First-principles data

DFT (PBEsol) predicts that CdZn2Te3 [Cmc21] has a bulk modulus B0 of 46 GPa.

r2SCAN meta-GGA gives ReRh2 [#63] (remark: without LO-TO splitting) a highest-frequency Γ mode without LO–TO splitting of 259 cm⁻¹.